RPBE ΔSCF on r2SCAN+rVV10 geometries gives a surface Ir atom (bonded to 9 Ir, and to N of the adsorbate; 1.2 Å below the adsorbate-free surface's top heavy atom) beside intact adsorbed NH3 on Ir(111) surface with a 1/4 ML (2×2) oxygen overlayer in fcc hollow sites (coverage 0.98 per nm²) an Ir 4f7/2 BE (vs. E_F, one-point calibration to experiment) of 60.56 eV and a ΔBE(Ir 4f7/2) vs. the substrate peak of -0.24 eV.